DFT results

Crystal & System & Functional & Remark & Isotropic ²⁹Si hyperfine coupling a [MHz] & Axial ²⁹Si hyperfine coupling b (A∥ = a + 2b) [MHz] \\
\hline
diamond cubic silicon & nearest-neighbor $\mathrm{V_{Si}}$–$\mathrm{F_{i}}$ pair, charge 0, spin 1/2, about Cs symmetry, nucleus: Si with 4 Si at 2.35 to 2.36 Å, 3.72 Å from the atom with the most spin & DD-PBE0 on HSE06 geometries & the isotropic part lacks core polarization & -35.0 & -4.38 \\